| Crystal | Symmetry | Functional | Mean atomic volume [Å^3/atom] |
|---|---|---|---|
| Ag2ZnGeSe2S2 | C2 | LDA | 21.8 |